Calculated properties

* CuNiP (F-43m): mBEEF density of states within about 0.4 eV of the Fermi level 0.577 states/eV per atom
* tetragonal Mo3Ge2Si4 (I4/mmm, No. 139), Bi(Ge), 10% Bi-doped: SG4 density of states within about 0.4 eV of the Fermi level 0.186 states/eV per atom
* tetragonal MgCu2SnTe4 (P-42m, No. 111), Cd(Cu), 25% Cd-doped: LDA density of states within about 0.4 eV of the Fermi level 0.210 states/eV per atom
* Hf3CoSi3 (C2/m): LAK (remark: doubtful: the average over energy may be far from the value at the Fermi level itself, and can even change the other way) density of states within about 0.4 eV of the Fermi level 0.449 states/eV per atom
* cubic Pt7Ge (Fm-3m, No. 225), neutral Va(Ge), supercell of 32 atoms: r2SCAN+rVV10 density of states within about 0.4 eV of the Fermi level 0.970 states/eV per atom
* hexagonal Zr5Sb3P (P63/mcm, No. 193), neutral Va(P), supercell of 36 atoms: r2SCAN+SOC density of states within about 0.4 eV of the Fermi level 0.527 states/eV per atom
* tetragonal YGaAl2 (P4/mmm, No. 123): r2SCAN density of states within about 0.4 eV of the Fermi level 0.315 states/eV per atom
* monoclinic PtSTe (Pm, No. 6), Bi(Te) (site 1 of 4), 1 out of 8: LDA density of states within about 0.4 eV of the Fermi level 0.304 states/eV per atom
* trigonal HfZr4MoN6 (P3m1, No. 156), O(N) (site 4 of 6), 1 out of 24: PBEsol density of states within about 0.4 eV of the Fermi level 0.412 states/eV per atom
* orthorhombic Lu5Sn3O (Fmmm, No. 69), N(O), 1 out of 4: rev-vdW-DF2 density of states within about 0.4 eV of the Fermi level 0.564 states/eV per atom
* rock-salt InSe (Fm-3m), Gd substituting for In, 1 in 16: PBEsol density of states within about 0.4 eV of the Fermi level 0.506 states/eV per atom, spin polarisation near the Fermi level -15.59 %, net spin moment of the cell 6.979 μB, largest spin moment on one atom 6.891 μB
* trigonal Ta2TiC3 (P-3m1, No. 164), neutral Ti(Ta) (site 1 of 2), supercell of 48 atoms: HSE06 density of states within about 0.4 eV of the Fermi level 0.254 states/eV per atom